We ran r2SCAN meta-GGA on the (110) face of orthorhombic Mo2C (thickness t = 7.4 Å) and found that its N(E) within ~0.2 eV of EF is 0.672 states/eV per atom.
We ran N12 on substitutional lanthanum on the scandium site (La_{Sc}) in orthorhombic ScNiZn4 (No. 51) (1-in-4 replacement) and found that its N(E) within ~0.4 eV of EF is 0.533 states/eV per atom.
When orthorhombic Rb2NiBi2 (No. 63) is calculated with DFT (PBEsol), the net magnetic moment μ is 0.0 μB per atom.
We ran HSE06 hybrid DFT on the (11-20) face of hexagonal CsCoF3 (No. 194) (thickness t = 12.5 Å) and found that its maximum atom-resolved spin moment is 2.724 Bohr magnetons.
We ran PBEsol+DMFT on rock-salt CrN (remark: not the ground state) and found that its largest paramagnetic-state d-shell local moment at long times is 2.797 Bohr magnetons and its largest equal-time local magnetic moment of any d shell is 3.014 Bohr magnetons.
When the (100) face of tetragonal UCu2Si2 (No. 139) (thickness t = 5.8 Å) is calculated with r2SCAN meta-GGA, the net magnetic moment μ is 0.6 μB per atom.
When AlInGaTe3 (C2/m) is calculated with SCAN (remark: doubtful: it includes the strain energy of another functional's geometry), the In2GaTe3–Al2GaTe3 mixing energy (C2/m endmembers as reference) is 1.383 meV/atom.
We ran BEEF-vdW on Cd substituting for Si in alpha-quartz SiO2 (P3221) (1 in 18) and found that its substitutional energy is 10.5 eV.
When substitutional gallium on the aluminum site (Ga_{Al}) (next to 2 P and 2 Sb) in orthorhombic Al3PAsSb (No. 20) (1-in-12 replacement) is calculated with HSE06 hybrid DFT (remark: doubtful: it includes the strain energy of another functional's geometry), the substitutional energy is 0.3 eV.
When monoclinic ordered GeS0.5Se0.5 (No. 14) is calculated with TASK, the average electron effective mass is 0.26 m_e.
When the neutral nickel vacancy (V_{Ni}) in tetragonal K2NiBr5 (No. 107) (vs. pure elements, 32 atoms/cell) is calculated with DFT (PBEsol), the defect formation enthalpy ΔHf is 1.8 eV.
When the (10-10) face of rhombohedral Sc2GeSe (No. 166) (thickness t = 6.6 Å) is calculated with DFT (PBEsol), the N(E) within ~0.2 eV of EF is 0.642 states/eV per atom.